Computed values

AlGa₇As₈ (F4̄3m, #216), Hf-on-Al substitution, ordered alloy by DD-RSH-CAM → shortest Hf–As separation, defect charge +1 2.57 Å, hafnium displacement from the lattice site in the +1 charge state 0.08 Å, shortest Hf–As separation, defect charge 0 2.58 Å, hafnium displacement from the lattice site in the 0 charge state 0.05 Å